First-principles data

ULa2O6 (11-20) surface [P-3m1, #164], 5.9 Å film by DFT (PBEsol) => specific surface energy 0.77 J m⁻²
Ti2NbMoC4 [R-3m], (11-20) surface, 4.6 Å film by HISS (remark: doubtful: it includes the strain energy of another functional's geometry) => specific surface energy 3.76 J m⁻²
CsCl-type VRu (110) surface, 6.3 Å film by DFT (PBEsol) => specific surface energy 2.63 J m⁻²
Rh2PdSn (100) surface [I4/mmm, #139], 4.1 Å film by mBEEF (remark: doubtful: it includes the strain energy of another functional's geometry) => specific surface energy 1.64 J m⁻²
Sc2Zr2Ag (110) surface [I4/mmm, #139], 4.5 Å film by DFT-LDA (remark: doubtful: it includes the strain energy of another functional's geometry) => specific surface energy 1.38 J m⁻²
HfFeB4 (110) surface [Cmmm, #65], 11.1 Å film by MACE-MPA-0 (machine-learned potential) => specific surface energy 2.86 J m⁻²
Mg2Au2Ag3 (100) surface [C2/m, #12], 4.4 Å film by r2SCAN meta-GGA => specific surface energy 1.13 J m⁻²
Zr4Co [Ibam], (010) surface, 12.6 Å film by DFT (PBEsol) => specific surface energy 1.58 J m⁻²
Sc3ZnAl2 (110) surface [P4/mmm, #123], 9.3 Å film by PET-OMat-S (machine-learned potential) (remark: doubtful: the cells may differ in a second way, such as a distortion that only some of them made, so their differences needn't come from the stated change) => specific surface energy 1.26 J m⁻²
Cd4SSe3 (010) surface [C2/m, #12], 9.8 Å film by DFT-LDA (remark: doubtful: it includes the strain energy of another functional's geometry) => specific surface energy 0.81 J m⁻²
ZrNi3Zn2 (10-10) surface [P-3m1, #164], 10.8 Å film by r2SCAN+rVV10 => specific surface energy 2.18 J m⁻²
Sc6TaO12 (11-20) surface [R-3, #148], 9.2 Å film by SevenNet-l3i5 (machine-learned potential) (remark: doubtful: the cells may differ in a second way, such as a distortion that only some of them made, so their differences needn't come from the stated change) => specific surface energy 0.98 J m⁻²
Sr2CdPAs (110) surface [Cmc21, #36], 12.6 Å film by DFT-LDA (remark: doubtful: it includes the strain energy of another functional's geometry) => specific surface energy 0.98 J m⁻²
TiAl8 (100) surface [I4/mmm, #139], 8.6 Å film by EAM (force field) => specific surface energy 0.90 J m⁻²
Pb3S2I2 (110) surface [C2/m, #12], 12.3 Å film by HISS+SOC (remark: doubtful: it includes the strain energy of another functional's geometry) => specific surface energy 0.15 J m⁻²
Ni4Au2Sn7 (001) surface [C2/m, #12], 8.2 Å film by vdW-DF2 (remark: doubtful: it includes the strain energy of another functional's geometry) => specific surface energy 0.47 J m⁻²
Ba2NiGe (11-20) surface [R3m, #160], 6.4 Å film by DFT (PBEsol) => specific surface energy 0.60 J m⁻²
FePdNi4 (110) surface [C2/m, #12], 12.8 Å film by OFR2 (remark: doubtful: it includes the strain energy of another functional's geometry) => specific surface energy 2.45 J m⁻²
In6N3PAs2 (10-10) surface [P31m, #157], 11.5 Å film by HSE06 hybrid DFT (remark: doubtful: it includes the strain energy of another functional's geometry) => specific surface energy 0.11 J m⁻²
Mo2RhNi (110) surface [Pmmm, #47], 8.8 Å film by vdW-DF-cx (remark: doubtful: it includes the strain energy of another functional's geometry) => specific surface energy 2.96 J m⁻²
HfRhPdSn (110) surface [F-43m, #216], 6.9 Å film by r2SCAN meta-GGA => specific surface energy 1.35 J m⁻²
Mg3Y4Bi [R-3m], (11-20) surface, 10.6 Å film by HSE06 hybrid DFT (remark: doubtful: it includes the strain energy of another functional's geometry) => specific surface energy 0.87 J m⁻²
K2HOCl [P21/m], (010) surface, 8.3 Å film by HISS (remark: doubtful: it includes the strain energy of another functional's geometry) => specific surface energy 0.27 J m⁻²
AgInS2 [Pmn21], (100) surface, 10.3 Å film by PET-OMat-S (machine-learned potential) => specific surface energy 0.23 J m⁻²